Computed values

1. gas-phase negative ion formation via e⁻ + CF₂ClCF₂Cl → CF₂ClCFCl + F⁻, parent molecule: 1,2-dichlorotetrafluoroethane: CCSD(T)//ωB97X-D3(BJ) (remark: not checked against measurements) 0 K thermochemical threshold energy 1.60 eV
2. gas-phase dissociative electron attachment e⁻ + c-C4H8 → C4H7⁻ (SMILES [CH]1CCC1) + H, parent molecule: cyclobutane: CCSD(T)//ωB97X-D3(BJ) (remark: not checked against measurements) 0 K thermochemical threshold energy 4.28 eV
3. gas-phase dissociative electron attachment e⁻ + InMe2(NHMe) → InMe2 + NHMe⁻: CCSD(T)//ωB97X-D3(BJ) (remark: not checked against measurements) 0 K thermochemical threshold energy 2.58 eV
4. gas-phase DEA reaction GeBr₂I + e⁻ → GeBrI⁻ + Br: r²SCAN-D4//ωB97X-D3(BJ) (remark: not checked against measurements) 0 K thermochemical threshold energy -0.03 eV
5. gas-phase dissociative ionization e⁻ + GeCl2(NEtMe) → GeCl2 + NEtMe⁺ (rearranged) + 2 e⁻: ωB97M-V//ωB97X-D3(BJ) (remark: not checked against measurements) 0 K thermochemical threshold energy 6.32 eV
6. gas-phase dissociative ionization e⁻ + RuCpMe → RuMe + Cp⁺ + 2 e⁻: r²SCAN-D4//ωB97X-D3(BJ) (remark: not checked against measurements) 0 K thermochemical threshold energy 11.99 eV
7. gas-phase negative ion formation via e⁻ + C₃F₆ → CF₂CFCF₂ + F⁻, parent molecule: hexafluoropropene: PBE0-D3(BJ)//ωB97X-D3(BJ) (remark: not checked against measurements) 0 K thermochemical threshold energy 1.58 eV
8. gas-phase dissociative ionization e⁻ + NHSiMe3 → (CH3)3SiN + H⁺ + 2 e⁻, parent molecule: trimethylsilylaminyl radical: CCSD(T)//ωB97X-D3(BJ) (remark: not checked against measurements) 0 K thermochemical threshold energy 17.68 eV